Calculated properties

Zn7MgSe8 (space group F-43m), Sc at the Zn position, ordered alloy, Wyckoff position 4b coordinated by 4 Se atoms at 2.47 Å on average, using elemental reservoirs; rev-vdW-DF2 with HSE06 band edges (remark: not checked against measurements); formation energy with the Fermi level at midgap -1.58 eV; lowest-formation-energy charge state at midgap 1 e
Zn3MgSe4 (space group P-43m), Pt at the Mg position, ordered alloy, elemental reference states for all atomic chemical potentials; rev-vdW-DF2 with HSE06 band edges (remark: not checked against measurements); formation energy with the Fermi level at midgap 4.05 eV; lowest-formation-energy charge state at midgap 0.00 e